Computed values

Task: estimate the r2SCAN result for Ta4Os (space group I4/m, #87).
Answer: density of states within about 0.2 eV of the Fermi level 0.551 states/eV per atom, shear modulus (Hill average) 93.13 GPa, Young's modulus (Hill average) 247.6 GPa, elastic constant C11 345.1 GPa, elastic constant C12 172.4 GPa and elastic constant C13 192.3 GPa

Task: estimate the PBEsol result for CrPd2Ag (space group P4/mmm, #123) (under 16 GPa).
Answer: density of states within about 0.2 eV of the Fermi level 0.751 states/eV per atom, mean Fermi velocity 3.083 10⁵ m/s, spin polarisation near the Fermi level 80.56 %, largest spin moment on one atom 3.047 μB and orbital moment of the most magnetic element 0.005 μB

Q: What does r²SCAN+rVV10 give for YCuC (space group P4_2/mmc, #131)?
A: The density of states within about 0.2 eV of the Fermi level is 0.214 states/eV per atom.

Q: What does PBEsol give for MnCoFe2 (space group P4/mmm, #123) (-0.75% uniaxial strain parallel to [001])?
A: The density of states within about 0.2 eV of the Fermi level is 1.142 states/eV per atom, the mean Fermi velocity is 2.084 10⁵ m/s, the spin polarisation near the Fermi level is 6.52 %, the largest spin moment on one atom is 2.281 μB, the magnetocrystalline anisotropy (positive for an easy axis) is 0.001 meV/atom and the magnetocrystalline anisotropy per volume (positive for an easy axis) is 0.019 MJ/m³.

Task: estimate the PBEsol result for Ag3Cu4 (space group I4/mmm, #139) ((001) biaxial strain, ε = -3%).
Answer: density of states within about 0.2 eV of the Fermi level 0.289 states/eV per atom, energy relative to the unstrained cell 3.243 meV/atom and mean in-plane stress, positive in tension -1.758 GPa

Q: What does SCAN give for Ga3SbAs4 (space group P3m1, #156)?
A: The density of states within about 0.2 eV of the Fermi level is 0.290 states/eV per atom.

Task: estimate the SCAN result for Ta3MoW2C3 (space group P3m1, #156).
Answer: density of states within about 0.2 eV of the Fermi level 0.308 states/eV per atom

Task: estimate the PBEsol result for V5Ir (space group Cmmm, #65) (under 4 GPa).
Answer: density of states within about 0.2 eV of the Fermi level 0.759 states/eV per atom

Q: What does PBEsol give for Co4Al3Si (space group R3) (+1.8% shear strain between [1-100] and [0001])?
A: The density of states within about 0.2 eV of the Fermi level is 0.830 states/eV per atom, the energy relative to the unstrained cell is 1.102 meV/atom and the shear stress is 1.722 GPa.

Task: estimate the r2SCAN result for Ba2PtIrSb2 (space group P-6m2, #187).
Answer: density of states within about 0.2 eV of the Fermi level 0.840 states/eV per atom, shear modulus (Hill average) 25.18 GPa, Young's modulus (Hill average) 67.23 GPa, elastic constant C11 132.6 GPa, elastic constant C12 89.06 GPa and elastic constant C13 32.81 GPa

Q: What does r²SCAN+rVV10 give for Zr3PdNiCuAl3 (space group P-6, #174) ((11-20) biaxial strain, ε = +1.5%)?
A: The density of states within about 0.2 eV of the Fermi level is 0.548 states/eV per atom, the energy relative to the unstrained cell is 5.115 meV/atom and the mean in-plane stress, positive in tension is 3.106 GPa.

Task: estimate the r2SCAN result for TiMoTaC3 (space group P3m1, #156) (under 8 GPa).
Answer: density of states within about 0.2 eV of the Fermi level 0.374 states/eV per atom

Q: What does PBEsol give for Ag8Zr (space group I4/mmm, #139)?
A: The density of states within about 0.2 eV of the Fermi level is 0.643 states/eV per atom.

Q: What does LDA (VWN) give for NbSnAs (space group P4/nmm, #129) (same cell size and shape as NbGeAs)?
A: The density of states within about 0.2 eV of the Fermi level is 0.303 states/eV per atom.

Q: What does HSE06 give for Y2Ni4In3 (space group P-3m1, #164)?
A: The density of states within about 0.2 eV of the Fermi level is 0.358 states/eV per atom.

Task: estimate the BEEF-vdW result for Y4ZrN5 (space group I4/m, #87).
Answer: density of states within about 0.2 eV of the Fermi level 0.152 states/eV per atom